cubic perovskite RbZnF3 (Pm-3m) by DFT (PBE) → me* 0.42 mₑ
Bi4Se3 (R-3m) by r2SCAN meta-GGA → modulus of rigidity (Hill average) 15.41 GPa, polycrystalline Young's modulus (Hill) 39.33 GPa, stiffness matrix element C11 73.26 GPa, stiffness matrix element C12 25.54 GPa, stiffness matrix element C13 20.97 GPa, stiffness matrix element C33 24.95 GPa
ordered W0.25Mo0.75S1.25Se0.75 (Cm), +1.6% biaxial strain in the (100) plane by MACE-MPA-0+D3(BJ) (machine-learned potential) → total energy per atom referenced to zero strain 8.053 meV atom⁻¹, mean in-plane stress σ∥ (positive = tensile) 4.151 GPa
ordered Cd0.5Hg0.5Te (P-4m2) by PW91 (remark: without LO-TO splitting) → ω_max(Γ) 136 1/cm
rock-salt PbSe (Fm-3m), started as rocksalt by rVV10 → theoretical smallest direct gap 0.362 eV [experiment: smallest direct gap 0.29 eV (rocksalt, 300 K, direct)]
InOCl, sheet, +2.4% biaxial strain in its plane by optB88-vdW → total energy per atom referenced to zero strain 10.05 meV atom⁻¹, average in-plane stress (tensile positive) 2.615 N/m
Ti2TaVSi4 (Pmmm) by DFT-LDA (remark: doubtful: it includes the strain energy of another functional's geometry) → formation energy per atom -0.46 eV per atom
ordered In0.25Ga0.25Al0.5Sb (Pm), -1.5% uniaxial strain along [001] by DFT (PBEsol) → cell parameter a 7.628 Å, cell parameter along the b axis 4.441 Å, lattice constant c 7.533 Å, theoretical density 4.988 g/cc, mean nearest-neighbour (NN) spacing 2.669 Å, smallest first-neighbour distance of aluminum 2.655 Å
wolframite-type ScTaO4, -4.5% biaxial strain in the (001) plane, other dimensions held by DFT (PBE) → theoretical smallest direct gap 4.152 eV
TaWSe4 (P-6m2), +2% uniaxial strain along [11-20] by PBE+D3(BJ) → V/N 20.9 Å³ per atom
SnGeSi10 (Cm), +1.2% biaxial strain in the (001) plane by GFN1-xTB (tight binding) → total energy per atom referenced to zero strain 3.235 meV atom⁻¹, mean in-plane stress σ∥ (positive = tensile) 1.866 GPa
ordered Sn0.75Si0.25O2 (P2) by DFT (PBEsol) → θD^el 574.1 K